Computed values

The reaction CH3* → CH2* + H* (decomposition of an adsorbed fragment; the group's H moves to a surface P atom that is three or more bonds from its site, and its C atom bonds to a surface Ga atom that is two bonds from its site) at two bonded surface atoms (Ga-CH3 and P-H) on otherwise clean GaP(110) (1.25 nm² cell) was studied in r2SCAN+rVV10 (remark: its k-points omit Γ, so the gap may be too wide), where its highest occupied level of the slab (before the step, relative to vacuum) equals -5.62 eV and its lowest unoccupied level of the slab (before the step, relative to vacuum) equals -3.71 eV.
Within harmonic transition-state theory on r2SCAN+rVV10//rev-vdW-DF2, the reaction Al(CH3)2Cl2* + RuCl(CO)3* → Ru(CH3)Cl(CO)3* + Al(CH3)Cl2* on Al/Ru-terminated RuAl(110) (remark: the same calculation in rev-vdW-DF2 missed its lab check on barriers; a bond is so stretched that an adsorbate may be little more than its pieces; the barrier may be far too high, as the path may not begin at the reactant's lowest pose; the path may not begin at the reactant's pose; the slab's lower magnetic state isn't used) is found to have a log10 of the forward rate constant in s⁻¹ (200 °C, per site at unit coverages) of -14.4, a log10 of the forward rate constant in s⁻¹ (300 °C, per site at unit coverages) of -9.4 and a log10 of the forward rate constant in s⁻¹ (400 °C, per site at unit coverages) of -5.9.
An O atom (bonded to 1 In and 3 Zn at 1.94 to 2.15 Å) in amorphous ternary oxide containing indium and zinc in a mole ratio of 1 to 3 (defect-free, quenched sample 6) was studied in HSE06 on r2SCAN geometries (remark: such values missed their lab check; a learned potential made the glass), where its quadrupole coupling C_Q of ¹⁷O equals -2.34 MHz.
Within r2SCAN meta-GGA, the (Si_{Al} + La_{Al}) complex in alpha-aluminum(III) oxide in R-3c (in its lowest form at each charge) (remark: not checked against measurements) is found to have a lowest principal value of the elastic dipole (positive if it expands the crystal) (charge -1, Fermi level at the valence band top) of 29.3 eV, a middle principal value of the elastic dipole (positive if it expands the crystal) (charge -1, Fermi level at the valence band top) of 50.9 eV and a highest principal value of the elastic dipole (positive if it expands the crystal) (charge -1, Fermi level at the valence band top) of 57.2 eV.
Within r2SCAN meta-GGA, a Zn atom (bonded to 4 O; 3.04 Å from the defect) at an O vacancy holding one H (charge +1; as H on metal; the missing O was bonded to 2 In and 1 Ga; nearest metals In at 2.1 Å, In at 2.3 Å, Ga at 2.7 Å, Zn at 3.0 Å and Ga at 3.2 Å) in a-In–Ga–Zn–O with cation ratio In:Ga:Zn = 2:1:3 (remark: such values missed their lab check; a learned potential made the glass; includes a lasting rearrangement of the glass) is found to have a quadrupole coupling C_Q of ⁶⁷Zn of 24.0 MHz and a field-gradient asymmetry η of 0.89.
Within r2SCAN+rVV10, polar orthorhombic (Pca21) Hf0.5Zr0.5O2 with Sr on 6.25% of the cation sites and compensating vacancies on 3.12% of the O sites ((111) film at +2% biaxial strain, one quasi-random Hf15Zr15Sr2O62 cell, uniform polarization reversal with the polar and spacer layers swapping roles) (remark: this method missed its lab check; real films switch at far lower fields) is found to have an intrinsic coercive field from the path's steepest slope (forward) of 5.5 MV/cm and an intrinsic coercive field from the path's steepest slope (backward) of 1.9 MV/cm.
S hopping between interstitial positions in TiAlN2 in I41/amd (at rest S takes a site of N and pushes that atom out, in the fastest direction, within the (001) plane, under 1 bar each of H2S and H2, as if the solution stayed dilute and no compound formed) was studied in r2SCAN+rVV10 + harmonic transition-state theory on rescaled r2SCAN geometries and vibrations (remark: not checked against measurements; the small cell strains the interstitial, raising its energy; the small cell strains the saddle, raising its energy; one saddle of the network is mostly a move of host atoms, with an assumed prefactor; a lower path may have been missed), where its log10 of the permeability in atoms/(m s) (100 °C) equals -114.3, its log10 of the permeability in atoms/(m s) (400 °C) equals -54.8 and its log10 of the permeability in atoms/(m s) (800 °C) equals -27.0.
Within LAK ΔSCF on r2SCAN geometries, the metal atom (of those within 4 Å) whose 1s level changes most at interstitial H (charge +1) in amorphous ternary oxide containing indium and zinc in a mole ratio of 5 to 1 (remark: not checked against measurements; a learned potential made the glass; without the cell's charged background, about 0.2 eV higher per unit of positive charge; some sites include a lasting rearrangement of the glass) is found to have a core-level Zn 2p binding-energy shift (relative to its element's mean in the defect-free film, mean over 7 sites where that is Zn) of 0.19 eV, a core-level Zn 2p binding-energy shift (relative to its element's mean in the defect-free film, lowest of 7 sites where that is Zn) of -0.37 eV and a core-level Zn 2p binding-energy shift (relative to its element's mean in the defect-free film, highest of 7 sites where that is Zn) of 0.58 eV.
Si on P's site at the Al core of the 30° Shockley partial in aluminum monophosphide (AlP) in F-43m (Burgers vector 1/6⟨112⟩, line along ⟨110⟩, glide plane (111), core structure: glide set, with its core atoms paired along the line, one defect per 15.5 Å of line) was studied in r2SCAN meta-GGA (remark: this method missed its lab check in Si; includes the potential of a charged line, which depends on the cell), where its binding energy to the dislocation (positive if they attract, Fermi level 55% of the way up the gap, charge +1 at the core and -1 in the bulk) equals 0.85 eV, its binding energy to the dislocation (positive if they attract, charge +1) equals 2.43 eV and its binding energy to the dislocation (positive if they attract, charge -1) equals 0.18 eV.
Zr_W substitutional defect in amorphous W39Si23N38 (mean over sites) was studied in r2SCAN meta-GGA (remark: not checked against measurements; a learned potential made the glass; some hops don't start from their lowest state; sites were chosen for an easy hop of the host's atom), where its binding energy to a neighbouring W vacancy (positive if they attract) equals -0.06 eV, its barrier to hop into a neighbouring W vacancy equals 0.83 eV and its activation energy of the vacancy hop relative to W's own (barrier difference less binding) equals -0.57 eV.
The reaction Si-O + NH3 → Si-NH2 + H-O of one molecule with one Si-O bond in CaMgSi2O6 with an amorphous structure (at one 1.65 Å bond picked for a low product, with the attacked Si bonded to 4 O, and the leaving O to 1 Si and 2 Mg at angles of 113° and 125° to the bond) was studied in r2SCAN+rVV10 (remark: this method missed its lab check on reaction energies; a learned potential made the glass; other bonds change too; the search is unsure in glasses with a metal), where its reaction energy (from the free gas and the empty glass, negative if favourable) equals -0.10 eV.
Within harmonic transition-state theory on RPBE//rev-vdW-DF2, the reaction CO* → C* + O* on Al/Cu-terminated η2-CuAl(001) (axes b < c < a) (remark: the surface itself rearranges) is found to have a log10 of the forward rate constant in s⁻¹ (200 °C) of -2.0, a log10 of the forward rate constant in s⁻¹ (300 °C) of 0.3, a log10 of the forward rate constant in s⁻¹ (400 °C) of 1.9, a log10 of the backward rate constant in s⁻¹ (300 °C, per site at unit coverages) of -3.4 and a log10 of the reaction probability per collision from the gas (300 °C) of -11.4.
the reaction AlH3(N(CH3)3)* → AlH2(N(CH3)3)* + H* on Ir(111) precovered with 2.5 Me-amd per nm² (1.61 nm² cell, Me-amd: N,N'-dimethylacetamidinate) was studied in r2SCAN+rVV10//rev-vdW-DF2 (remark: the same calculation in rev-vdW-DF2 missed its lab check on clean surfaces' barriers; it may split as it lands), where its activation barrier from the adsorbed reactant equals 0.29 eV.
the gas-phase dissociation Co(vtms)(CO)(NO) → Co(vtms)(CO) + NO (vtms: vinyltrimethylsilane) was studied in B2GP-PLYP-D3(BJ)//ωB97X-D3(BJ) (remark: not checked against measurements; spin-contaminated; an electronic state is unsure), where its bond dissociation energy at 0 K equals 2.02 eV.
Within ωB97M-V//ωB97X-D3(BJ), an intermediate of the gas-phase ligand exchange TiCpCl3 + Al(CH3)3 → Ti(CH3)Cl3 + Al(CH3)2Cp (singlet, with both the old and the new bonds) (remark: not checked against measurements) is found to have an enthalpy at 298 K relative to the separated reactants of 118.8 kJ/mol.
Within PBEsol ΔSCF on r2SCAN+rVV10 geometries, a surface Hf atom (bonded to 6 O, and to O of the adsorbate; 3.1 Å below the adsorbate-free surface's top heavy atom) beside intact adsorbed SOCl2 on amorphous HfO2 with a surface OH density of 6.7 nm⁻² (coverage 0.84 per nm²) (remark: its lab check passed, but had no case like this; one small patch, and a learned potential made the glass; at best metastable, as a reacted form is lower; less sure for a transition metal in a compound) is found to have a core-level Hf 4f7/2 binding-energy shift (relative to the substrate's own line) of 0.38 eV.
Within r2SCAN meta-GGA, the (Vac_{O} + Si_{Zr}) complex in monoclinic zirconium(IV) oxide in P21/c (charge +2, at a 4-fold site of O and a 3-fold site of O, C1 symmetry, atom: the defect's Si, with 4 O as neighbours) is found to have a single-atom (Einstein) wavenumber (stiffest axis, with all other atoms held) of 602 cm-1, a single-atom (Einstein) wavenumber (middle axis, with all other atoms held) of 579 cm-1 and a single-atom (Einstein) wavenumber (softest axis, with all other atoms held) of 543 cm-1.
Pt_{Hf} in zircon-type hafnium(IV) silicate was studied in HSE06 hybrid DFT (remark: a charge may not be stable; a further charge may be stable; the carriers may be the host's own), where its highest stable charge equals 2 e.
the aqueous conversion of [La(C6H5O2)(H2O)8]²⁺ (tricapped trigonal prismatic, singlet, ligand bound by 1 phenolic O, protonated at phenolic O) to [La(C6H5O2)(H2O)6]²⁺ (dodecahedral, singlet, ligand bound by 1 phenolic O and 1 phenolic OH, protonated at coordinated phenolic O) (balanced by liquid water; ligand, in any protonation state: catecholate) was studied in PBE0-D3(BJ)/SMD//B3LYP-D4 with no outer waters (remark: not checked against measurements), where its standard Gibbs energy change at 25 °C equals -22.1 kJ/mol.
Within r2SCAN meta-GGA, the (Vac_{Al} + B_{Al}) complex in aluminium nitride (AlN) (charge 0, C1 symmetry, atom: the defect's B, with 4 N as neighbours) (remark: the ground state's spin is unsure) is found to have a single-atom (Einstein) wavenumber (stiffest axis, with all other atoms held) of 705 cm-1, a single-atom (Einstein) wavenumber (middle axis, with all other atoms held) of 629 cm-1 and a single-atom (Einstein) wavenumber (softest axis, with all other atoms held) of 564 cm-1.
The (Zn_{Ga} + Si_{Ga}) complex in gallium mononitride (GaN) (charge 0, C1 symmetry, local vibrational mode: the highest of 8, mainly a stretch of N-Si) was studied in r2SCAN meta-GGA, where its harmonic wavenumber equals 829 cm-1, its harmonic wavenumber (³⁰Si in place of ²⁸Si at the defect's Si) equals 822 cm-1 and its harmonic wavenumber (¹⁵N in place of ¹⁴N at an N 1.74 Å from the defect's Si) equals 810 cm-1.
Within HSE06 (partly with r2SCAN force constants) + T-matrix, In_{Mg} in magnesium monoxide (MgO) (charge +1) (remark: not checked against measurements; the defect's scattering is probably a little low; a charged defect's resonance can depend on the cell's size) is found to have a lowest resonant phonon-scattering frequency (sharp or broad, from the scattering phase shifts) of 5.1 THz.
B_{Ge} in alpha-quartz germanium(IV) oxide in P3121 (net spin 1 μB at charge 0 and 0 μB at charge -1) was studied in DD-r2SCAN (remark: other motions may carry the capture; the carrier changes its orbital on the way; one vibration describes it poorly; such barriers missed their lab check, and real ones can be far lower), where its Marcus capture barrier (hole capture at charge -1) equals 0.28 eV.
Within HSE06 hybrid DFT, Fe_{Li} in ferroelectric lithium metaniobate (remark: this method missed its lab check on levels) is found to have an emission width at 300 K (hole capture at charge +1) of 0.69 eV.